DFT results

| formula | symmetry | case | functional | remark | result |
|---|---|---|---|---|---|
| strontium molybdenum oxide SrMoO₄ | P2₁/c | - | hybrid DFT (HSE06) | - | calculated energy band gap 5.9 eV |
| titanium molybdenum nitride TiMoN₂ | P-3m1 | P at the N position, 1-in-18 replacement | DFT (r2SCAN) | - | DOS within ~0.4 eV of EF 0.411 states/eV per atom |
| sodium beryllium antimonide NaBeSb | P6₃/mmc | (11-20) face, slab thickness = 8.3 Å | TASK | - | electron affinity 2.5 eV |
| Mn5Rh | P-62m | (10-10) surface, 11.3 Å film | OFR2 | - | DOS within ~0.2 eV of EF 1.306 states/eV per atom |
| NaHg intermetallic | Cmcm | (0 0 1) face, slab thickness = 5.1 Å | DFT-PBEsol | doubtful | vacuum work function 2.7 eV |
| MgYAg₂ intermetallic | P4/mmm | - | OFR2 | - | V/N 21 Å3/atom |
| ScAgSnS3 | Cmcm | - | DFT-PBEsol | - | E_form -1.0 eV per atom |
| YAlSi | P31m | neutral Si-on-Al antisite, 54-atom cell | v2-sregTM | - | DOS within ~0.4 eV of EF 0.415 states/eV per atom |
| In₂AlAs₂Sb | I-4m2 | Se at the As position, 1-in-10 replacement | hybrid DFT (HSE06) | doubtful: it includes the strain energy of another functional's geometry | energy of substitution 0.5 eV |
| Zr₅Si₃N | P6₃/mcm | Nb at the Zr position (8-fold site), 1-in-20 replacement | vdW-DF3-opt1 | - | DOS within ~0.4 eV of EF 0.417 states/eV per atom |
| Ca₂Ni intermetallic | Cmcm | - | HISS | - | DOS within ~0.2 eV of EF 0.506 states/eV per atom |
| Cd₂ZnNAs | P2₁/m | - | DFT-PBEsol | - | DOS within ~0.4 eV of EF 0.191 states/eV per atom |